Calculated properties

## α-cristobalite SiO2(101) slab with single (Q3) silanols at a coverage of 4.9 nm⁻², I atom (in a molecule with no bond to the surface; bonded to 5 F) of intact adsorbed IF5, adsorbed at an areal density of 0.61/nm²
PBEsol ΔSCF on r2SCAN+rVV10 geometries results
remark: its lab check passed, but had no case like this
I 3d5/2 binding energy (referenced to the vacuum level of the adsorbate-free surface, calibrated to one measured line): 631.75 eV

## amorphous ternary oxide containing indium and gallium in a mole ratio of 1 to 5, O atom (bonded to 3 Ga; 3.11 Å from the defect) at interstitial H (charge -1; as a hydroxyl; nearest metals Ga at 2.4 Å, Ga at 2.6 Å, Ga at 2.7 Å, Ga at 2.7 Å and Ga at 2.8 Å)
LAK on r2SCAN geometries results
remark: such values missed their lab check; a learned potential made the glass; metals trap two of the electrons, and in HSE06 such forms are almost never as stable as charge +1
¹⁷O quadrupolar coupling constant C_Q: 5.25 MHz

## the reaction Ru(tmm)(CO)3* → Ru(CH2C(CH)CH2)(CO)3* + H* on Ru(10-15) precovered with 11.8 H per nm², 1.69 nm² cell, tmm: trimethylenemethane
r2SCAN+rVV10//rev-vdW-DF2 results
remark: the same calculation in rev-vdW-DF2 missed its lab check on clean surfaces' barriers
ETS − E(gas-phase reactant): -2.99 eV
transition-state destabilisation relative to the clean surface, both energies referenced to the gas (positive = less stable): 1.71 eV

## clean hexagonal La2O3(0001) surface after substitution of 7.5 O nm⁻² by 2 F each, 1.20 nm² supercell
r2SCAN+rVV10 results
remark: a rebuilt layer, which a real surface needn't reach; from a provisional projection
avg. F-La ICOHP (added F bonded to 4 La, ≥1 of them over 0.6 Å above it): -2.35 eV
mean fluorine–lanthanum bond order from ICOBI for added fluorine that is 4-fold coordinated by lanthanum and sits over 0.6 Å below at least one of those atoms: 0.25

## Ga2O3 in the amorphous state, O atom (bonded to 3 Ga; 3.99 Å from the defect) at an O vacancy (charge +2; the missing O was bonded to 3 Ga; nearest metals Ga at 2.4 Å, Ga at 2.5 Å, Ga at 2.7 Å, Ga at 3.1 Å and Ga at 3.7 Å)
HSE06 on r2SCAN geometries results
remark: such values missed their lab check; a learned potential made the glass; includes a lasting rearrangement of the glass
¹⁷O quadrupolar coupling constant C_Q: 5.21 MHz

## Si(OSiH3)F2-OSiH3 cluster model of SiO2 at the second transition state of Si–O cleavage by F⁻(aq), 2 further explicit waters, etchant at 1 mol/L, associative path; at this point: Si-O forms
ωB97M-V/SMD//B3LYP-D4 results
Wiberg bond index (WBI) for the Si-O bond to the departing group: 0.60
net atomic charge of the silicon centre from intrinsic atomic orbitals: 1.97 e
leaving O atom charge (IAO): -1.01 e
Wiberg index of the developing Si···O bond: 0.10

## zircon-type hafnium(IV) silicate, N_O-V_O, charge +2, Cs symmetry, local vibrational mode: the only one, mainly a stretch of Si-N, in a phonon gap
HSE06 at r2SCAN's lattice results
remark: its lab check passed, but had no case like this
harmonic wavenumber: 813 1/cm

## a-HfO2-coated WS2 monolayer, W atom (bonded to 5 S at 2.37 to 2.42 Å; 2.4 Å from the defect's centre; 3.0 Å into the monolayer WS2 from the other interface) at an S vacancy (charge -1; spin moment 1 μB; 1.5 Å into the monolayer WS2 from the interface) in a stack
PBEsol ΔSCF on HSE06+D3(BJ) geometries results
remark: atoms' shifts narrowly missed their lab check; one small model of the interface
initial-state part of the W 4f shift (relative to the mean line inside the monolayer WS2 without the defect): -0.72 eV
final-state (screening) part of the W 4f shift (relative to the mean line inside the monolayer WS2 without the defect): -0.07 eV

## interstitially incorporated Co in amorphous AlN, +1 charge state, Fermi level at the middle of the gap, averaged over supercells using the most stable site in each
DD-PBE0 on r2SCAN geometries results
remark: not checked against measurements; a learned potential made the glass
solution energy relative to an isolated Co atom: -2.65 eV

## slab of Al0.25Ga0.75N with Si3N4-covered polar faces, N atom (bonded to 2 Si at 1.74 to 1.75 Å and 1 Ga at 1.96 Å; 0.0 Å from the defect's centre; 1.3 Å into the amorphous Si3N4 from the interface at the metal face (0001) of Al0.25Ga0.75N) at an N dangling bond (backed by two Si and one Ga) (charge 0; spin moment 1 μB; 1.3 Å into the amorphous Si3N4 from the interface at the metal face (0001) of Al0.25Ga0.75N) in a stack
r2SCAN ΔSCF on HSE06 geometries results
remark: atoms' shifts narrowly missed their lab check; one small model of the interface; the mean of any spin-split line; the carrier is trapped on other atoms nearby; includes this model's interface dipole
N 1s core-level shift relative to the mean binding energy inside defect-free Al0.25Ga0.75N: -0.42 eV

## 4H-SiC in P63mc, Hg on Si's site, 4H polytype, charge 0, spin 1, on the hexagonal site of Si, about Cs symmetry, nucleus: C with 4 Si at 1.88 to 1.90 Å, 5.49 Å from the atom with the most spin, mean of 2 alike
HSE06 results
¹³C hyperfine tensor eigenvalue with the smallest absolute value: 1.51 MHz
intermediate-magnitude principal value of the ¹³C hyperfine tensor: 1.69 MHz
¹³C hyperfine principal value Azz (largest in magnitude): 13.6 MHz
core polarisation term of the ¹³C isotropic HFCC: -4.53 MHz

## intermediate in the aqueous oxidation of the Si-H bond of Si(SiH3)2(OH)-H (a cluster model of silicon) by H2O2, 3 further explicit waters, etchant at 1 mol/L, multistep oxidation; at this point: adduct
ωB97M-V/SMD//B3LYP-D4 results
Wiberg bond index (WBI) for the Si-H bond to the departing group: 0.76
net atomic charge of the silicon centre from intrinsic atomic orbitals: 0.75 e
leaving H atom charge (IAO): -0.27 e

## amorphous In-Ga-Zn oxide (In:Ga:Zn = 3:2:1), O atom (bonded to 3 In and 1 Ga at 1.86 to 2.40 Å), defect-free, quenched sample 5
HSE06 on r2SCAN geometries results
remark: such values missed their lab check; a learned potential made the glass
¹⁷O quadrupolar coupling constant C_Q: 2.70 MHz

## sphalerite-type ZnS(110) with one H2S for each top-layer Zn, one third of them dissociated into SH and H, O atom (in HO2; bonded to H and O; donating an H bond to S) of reacted O3 (split into HO2 (with H from the slab, on S) and HOS (with SH from the slab, on Zn)), adsorbed at an areal density of 0.82/nm²
r2SCAN on r2SCAN+rVV10 geometries results
remark: the surface is metastable, as it has a lower form; other products may be lower
ground-state Bader charge of O: -0.60 e

## cuprite red copper oxide, N_O-Zn_Cu, defect charge of 0
r2SCAN results
remark: such values missed their lab check
O 1s XPS binding energy shift from the pristine host (initial-state approximation, one atom 2.8 Å away from the defect center): 0.30 eV
initial-state O 1s core-level binding-energy shift relative to the perfect crystal, averaged over 2 atoms 4.1 Å from the defect center: -0.13 eV

## bare RuAl(110) surface, ordered monolayer of the sulfonic acid C6H6O3S (R-SO3H → RSO3* + ½ H2, R = phenyl), areal density 3.99 nm⁻², 2-molecule supercell
rev-vdW-DF2 results
remark: r2SCAN+rVV10's magnetism here may be an artefact
mean number of adsorbate–substrate bonds: 3 per molecule
mean bonding distance between oxygen in the molecule and aluminum in the surface: 2.10 Å
mean bonding distance between oxygen in the molecule and ruthenium in the surface: 2.24 Å

## (111) surface of diamond covered with hydrogen except at the reaction site, reaction B(CH3)3(g) → B(CH3)2* + CH3* (dissociative adsorption) at two neighbouring top atoms (bare C and bare C), 0.88 nm² supercell
r2SCAN+rVV10 results
Bader atomic charge Q(B) of the reacting atom in the transition-state structure: 1.86 e

## AlH3(N(CH3)3) adsorbed on Al/Sc-terminated Al3Sc(111) precovered with 3.4 N(CH3)2 per nm², 1.16 nm² cell
r2SCAN+rVV10//rev-vdW-DF2 results
remark: the same calculation in rev-vdW-DF2 missed its lab check on clean surfaces; the layer rearranges into a higher form than its reference, and a lower one may exist; an adsorbed state may be short-lived
binding energy to the surface (negative if bound): -0.60 eV

## atomic Co adsorbed on Al/Co-terminated CoAl(110) precovered with 4.4 AlCl per nm², supercell area of 0.91 nm²
rev-vdW-DF2 results
remark: this method missed its lab check on clean surfaces
formation energy against Co(s): 0.50 eV

## O-deficient, Tb-doped monoclinic HfO2 (P21/c), 6.25% of cation sites holding Tb and 1.56% of O sites empty for charge neutrality, 0 GPa, Hf30Tb2O63 quasirandom supercell, single configuration
LDA results
one third of the trace of the static dielectric tensor at fixed strain: 17.2
smallest eigenvalue of the static εr tensor at zero strain change: 14.4
middle principal static relative permittivity at fixed strain: 17.7
ε_max^S (static, largest principal value): 19.4

## polar orthorhombic (Pca21) ZrO2 with La on 6.25% of the cation sites and Cl on 3.12% of the anion sites, fully relaxed (zero stress), one Zr30La2O62Cl2 SQS realization, single ferroelectric domain, Voigt axes 1 ∥ long lattice vector and 3 ∥ P counted from fluorite
HSE06 results
remark: not checked against measurements
piezoelectric coefficient d33: -3.0 pm/V
piezoelectric coefficient d31: -5.8 pm/V
piezoelectric coefficient d32: -2.4 pm/V
piezoelectric coefficient d15: -4.9 pm/V
piezoelectric coefficient d24: 7.1 pm/V
d33,f (clamped film, along c): -5.11 pm/V

## Hf0.5Zr0.5O2 + 6.25 at.% Sn (cation basis), orthorhombic Pbca, antipolar, polar-phase (001) in-plane lattice, ε∥ = -2%, this phase in its lowest-energy epitaxial orientation, single quasirandom Hf15Zr15Sn2O64 supercell
r2SCAN+rVV10 results
remark: not checked against measurements
energy difference from the polar Pca2_1 film, E − E_film(Pca2_1): -42.6 meV per formula unit

## clean (-111) face of ZrO2 in the monoclinic phase, C atom (bonded to O and Co, and to O of the surface) of intact adsorbed dicobalt hexacarbonyl tert-butylacetylene, adsorbed at an areal density of 0.75/nm²
PBEsol ΔSCF on r2SCAN+rVV10 geometries results
remark: not checked against measurements; at best metastable, as a reacted form is lower; less sure, as electrons probably drifted into a level that the hole pulls down
core-level C 1s binding-energy shift (relative to C bonded to O and Co in gaseous CCTBA, a mean over 6 such atoms): -1.20 eV

## reactant complex of the gas-phase ligand exchange Sc(MeCp)3 + AlCl3 → Sc(MeCp)2Cl + Al(MeCp)Cl2, singlet state
PBE0-D3(BJ)//ωB97X-D3(BJ) results
remark: not checked against measurements
enthalpy at 298 K with respect to the infinitely separated reactants: -129.5 kJ mol⁻¹